Computed values

Compound  Symmetry  Case  Method  Remark  Result  experiment
MgBeS2  I-42d  temperature: 300  Boltzmann equation in r²SCAN+rVV10  -  Tr(κ_L)/3 at 300 K from DFT (r2SCAN) and the Boltzmann transport equation 24.11 W m⁻¹ K⁻¹; κ_lat along the lowest-conductivity axis (T = 300 K, r2SCAN+rVV10) 21.3 W m⁻¹ K⁻¹; ratio of largest to smallest principal lattice thermal conductivity at 300 K from the phonon Boltzmann equation at the r²SCAN level 1.20; r2SCAN BTE mode-averaged phonon linewidth normalized by frequency at 300 K 0.58 %; wave-like tunneling fraction of the lattice thermal conductivity at 300 K from the Boltzmann transport equation with r2SCAN 1.02 %  -
wurtsalt ZnZrN2  P3m1  temperature: 300, grain: 20  Boltzmann equation in r²SCAN  -  Tr(κ_L)/3 at 300 K from DFT (r2SCAN) and the Boltzmann transport equation 7.83 W m⁻¹ K⁻¹; lowest principal lattice thermal conductivity at 300 K from the phonon Boltzmann equation with r2SCAN force constants 7.02 W m⁻¹ K⁻¹; ratio of largest to smallest principal lattice thermal conductivity at 300 K from the phonon Boltzmann equation at the r²SCAN level 1.17; r2SCAN BTE mode-averaged phonon linewidth normalized by frequency at 300 K 3.41 %; wave-like tunneling fraction of the lattice thermal conductivity at 300 K from the Boltzmann transport equation with r2SCAN 3.05 %; average lattice thermal conductivity at 300 K for a grain size of 20 nm (r2SCAN) 3.9 W m⁻¹ K⁻¹  -
CuAu2TaTe4  P-42m  temperature: 300  Boltzmann equation in r²SCAN  -  Tr(κ_L)/3 at 300 K from DFT (r2SCAN) and the Boltzmann transport equation 2.22 W m⁻¹ K⁻¹; lowest principal lattice thermal conductivity at 300 K from the phonon Boltzmann equation with r2SCAN force constants 2.16 W m⁻¹ K⁻¹; ratio of largest to smallest principal lattice thermal conductivity at 300 K from the phonon Boltzmann equation at the r²SCAN level 1.08; r2SCAN BTE mode-averaged phonon linewidth normalized by frequency at 300 K 2.84 %; wave-like tunneling fraction of the lattice thermal conductivity at 300 K from the Boltzmann transport equation with r2SCAN 1.60 %  -
LuS2  C2/m  temperature: 300  Boltzmann equation in r²SCAN  -  Tr(κ_L)/3 at 300 K from DFT (r2SCAN) and the Boltzmann transport equation 4.81 W m⁻¹ K⁻¹; lowest directional κ_L at 300 K (r2SCAN) 1.41 W m⁻¹ K⁻¹; r2SCAN anisotropy ratio (max/min) of the lattice thermal conductivity κ_L at 300 K 4.7; average frequency-normalised phonon broadening at 300 K at the r2SCAN level 1.8 %; wave-like tunneling fraction of the lattice thermal conductivity at 300 K from the Boltzmann transport equation with r2SCAN 2.58 %  -
Ag2SiO3  P212121  temperature: 300  Boltzmann equation in r²SCAN  -  Tr(κ_L)/3 at 300 K from DFT (r2SCAN) and the Boltzmann transport equation 0.95 W m⁻¹ K⁻¹; lowest principal lattice thermal conductivity at 300 K from the phonon Boltzmann equation with r2SCAN force constants 0.70 W m⁻¹ K⁻¹; ratio of largest to smallest principal lattice thermal conductivity at 300 K from the phonon Boltzmann equation at the r²SCAN level 1.66; average frequency-normalised phonon broadening at 300 K at the r2SCAN level 4.7 %; relative coherence contribution to the lattice thermal conductivity at 300 K (r2SCAN) 57 %  -
Sc3S4  I4/mmm  temperature: 300  Boltzmann equation in r²SCAN+rVV10  without scattering by electrons; metallic, and in good metals electrons carry most of the heat; the lattice part leaves out scattering by electrons, so may be too high  Tr(κ_L)/3 at 300 K from DFT (r2SCAN) and the Boltzmann transport equation 16.43 W m⁻¹ K⁻¹; lowest principal lattice thermal conductivity at 300 K from the phonon Boltzmann equation with r2SCAN force constants 14.26 W m⁻¹ K⁻¹; ratio of largest to smallest principal lattice thermal conductivity at 300 K from the phonon Boltzmann equation at the r²SCAN level 1.23  -
MgSi10C10  R3m  temperature: 300  Boltzmann equation in r²SCAN  -  Tr(κ_L)/3 at 300 K from DFT (r2SCAN) and the Boltzmann transport equation 104.77 W m⁻¹ K⁻¹; lowest directional κ_L at 300 K (r2SCAN) 44.13 W m⁻¹ K⁻¹; r2SCAN anisotropy ratio (max/min) of the lattice thermal conductivity κ_L at 300 K 3.1; average frequency-normalised phonon broadening at 300 K at the r2SCAN level 0.2 %; wave-like tunneling fraction of the lattice thermal conductivity at 300 K from the Boltzmann transport equation with r2SCAN 0.22 %  -
ordered Ta1.5Nb0.5O3  P-1  temperature: 300, grain: 50  Boltzmann equation in r²SCAN  -  Tr(κ_L)/3 at 300 K from DFT (r2SCAN) and the Boltzmann transport equation 13.53 W m⁻¹ K⁻¹; lowest principal lattice thermal conductivity at 300 K from the phonon Boltzmann equation with r2SCAN force constants 12.71 W m⁻¹ K⁻¹; ratio of largest to smallest principal lattice thermal conductivity at 300 K from the phonon Boltzmann equation at the r²SCAN level 1.11; r2SCAN BTE mode-averaged phonon linewidth normalized by frequency at 300 K 0.78 %; wave-like tunneling fraction of the lattice thermal conductivity at 300 K from the Boltzmann transport equation with r2SCAN 1.17 %; average lattice thermal conductivity at 300 K for a grain size of 50 nm (r2SCAN) 4.5 W m⁻¹ K⁻¹  -
AlSiCN  Pmn2_1  temperature: 300  Boltzmann equation in r²SCAN  -  Tr(κ_L)/3 at 300 K from DFT (r2SCAN) and the Boltzmann transport equation 255.46 W m⁻¹ K⁻¹; lowest directional κ_L at 300 K (r2SCAN) 235 W m⁻¹ K⁻¹; ratio of largest to smallest principal lattice thermal conductivity at 300 K from the phonon Boltzmann equation at the r²SCAN level 1.25; r2SCAN BTE mode-averaged phonon linewidth normalized by frequency at 300 K 0.18 %; wave-like tunneling fraction of the lattice thermal conductivity at 300 K from the Boltzmann transport equation with r2SCAN 0.05 %  -
4H-gallium(III) nitride  -  temperature: 300  Boltzmann equation in r²SCAN  -  Tr(κ_L)/3 at 300 K from DFT (r2SCAN) and the Boltzmann transport equation 176.84 W m⁻¹ K⁻¹; lowest directional κ_L at 300 K (r2SCAN) 162.7 W m⁻¹ K⁻¹; ratio of largest to smallest principal lattice thermal conductivity at 300 K from the phonon Boltzmann equation at the r²SCAN level 1.13; r2SCAN BTE mode-averaged phonon linewidth normalized by frequency at 300 K 0.16 %; wave-like tunneling fraction of the lattice thermal conductivity at 300 K from the Boltzmann transport equation with r2SCAN 0.08 %  GaN (wurtzite, P63mc): thermal conductivity = 2.2 W/(cm K), or 220 W/(m K) (300 K)
MnGeO4  P2_1/c  temperature: 300, grain: 20  Boltzmann equation in r²SCAN  without scattering by spins  Tr(κ_L)/3 at 300 K from DFT (r2SCAN) and the Boltzmann transport equation 37.07 W m⁻¹ K⁻¹; lowest principal lattice thermal conductivity at 300 K from the phonon Boltzmann equation with r2SCAN force constants 31.83 W m⁻¹ K⁻¹; ratio of largest to smallest principal lattice thermal conductivity at 300 K from the phonon Boltzmann equation at the r²SCAN level 1.48; average lattice thermal conductivity at 300 K for a grain size of 20 nm (r2SCAN) 10.6 W m⁻¹ K⁻¹  -
Al8Si15As9  P-4m2  temperature: 300  Boltzmann equation in r²SCAN  without scattering by electrons  Tr(κ_L)/3 at 300 K from DFT (r2SCAN) and the Boltzmann transport equation 33.29 W m⁻¹ K⁻¹  -
CaAl2Sb2  R-3m  temperature: 300  Boltzmann equation in r²SCAN+rVV10  -  Tr(κ_L)/3 at 300 K from DFT (r2SCAN) and the Boltzmann transport equation 10.30 W m⁻¹ K⁻¹; κ_lat along the lowest-conductivity axis (T = 300 K, r2SCAN+rVV10) 9.82 W m⁻¹ K⁻¹; lattice thermal conductivity anisotropy κ_max/κ_min at 300 K (dispersion-corrected r2SCAN) 1.1; mean phonon Γ/ω (r2SCAN+vdW, 300 K) 0.9 %; wave-like tunneling fraction of the lattice thermal conductivity at 300 K from the Boltzmann transport equation with r2SCAN 0.83 %  -
MgAs4  P4_12_12  temperature: 300  Boltzmann equation in r²SCAN+rVV10  -  Tr(κ_L)/3 at 300 K from DFT (r2SCAN) and the Boltzmann transport equation 3.41 W m⁻¹ K⁻¹; lowest principal lattice thermal conductivity at 300 K from the phonon Boltzmann equation with r2SCAN force constants 2.84 W m⁻¹ K⁻¹; ratio of largest to smallest principal lattice thermal conductivity at 300 K from the phonon Boltzmann equation at the r²SCAN level 1.30; r2SCAN BTE mode-averaged phonon linewidth normalized by frequency at 300 K 1.20 %; wave-like tunneling fraction of the lattice thermal conductivity at 300 K from the Boltzmann transport equation with r2SCAN 4.13 %  -
calcite-type aluminum orthoborate  R-3c  temperature: 300, grain: 20  Boltzmann equation in r²SCAN  -  Tr(κ_L)/3 at 300 K from DFT (r2SCAN) and the Boltzmann transport equation 44.31 W m⁻¹ K⁻¹; lowest principal lattice thermal conductivity at 300 K from the phonon Boltzmann equation with r2SCAN force constants 42.56 W m⁻¹ K⁻¹; ratio of largest to smallest principal lattice thermal conductivity at 300 K from the phonon Boltzmann equation at the r²SCAN level 1.06; r2SCAN BTE mode-averaged phonon linewidth normalized by frequency at 300 K 0.55 %; wave-like tunneling fraction of the lattice thermal conductivity at 300 K from the Boltzmann transport equation with r2SCAN 1.04 %; average lattice thermal conductivity at 300 K for a grain size of 20 nm (r2SCAN) 16.0 W m⁻¹ K⁻¹  -
CaTiTaVCo2RuSb4  R3m  temperature: 300  Boltzmann equation in r²SCAN  -  Tr(κ_L)/3 at 300 K from DFT (r2SCAN) and the Boltzmann transport equation 6.91 W m⁻¹ K⁻¹; lowest directional κ_L at 300 K (r2SCAN) 3.28 W m⁻¹ K⁻¹; r2SCAN anisotropy ratio (max/min) of the lattice thermal conductivity κ_L at 300 K 2.7; average frequency-normalised phonon broadening at 300 K at the r2SCAN level 0.6 %; wave-like tunneling fraction of the lattice thermal conductivity at 300 K from the Boltzmann transport equation with r2SCAN 2.26 %  -